When an O atom (bonded to 2 Ga and 2 Zn at 1.89 to 2.10 Å) in amorphous InGaZnO4 of low density (5.24 g/cm³) (defect-free, quenched sample 2) is calculated with LAK on r²SCAN geometries (remark: such values missed their lab check; a learned potential made the glass), the electric quadrupole coupling constant C_Q of the O-17 nucleus is -2.86 MHz.